Simulation summary

B3LYP-D4/C-PCM run on transition state 1 in the aqueous-phase W–O scission of the WO₃ model cluster WO₂(OH)-OWO₂OH by H₃PO₄, 4 further explicit waters, etchant at 1 mol/L, a path on which the metal first binds the new group; at this point: W-O forms (remark: the vibrations don't confirm a saddle) finished: W-O distance (bond to the leaving group) = 1.877 Å, magnitude of the imaginary frequency = 23 cm-1, W-O distance (forming bond) = 2.817 Å, angle between the forming bond and the bond to the leaving group = 73 degrees